Computed values

r²SCAN+D3(BJ) run on CdHg₂S₂Se in No. 5, Br substitutional on Se, substituted fraction x = 1/4 finished: energy of substitution = 0.51 eV
SevenNet-0 (machine-learned potential) run on InAlSb2 in R3m, Pb substituting for In, under -1% of biaxial strain in the (0001) plane ({111} on the underlying cubic axes), 1 in 7 finished: energy of substitution = 0.48 eV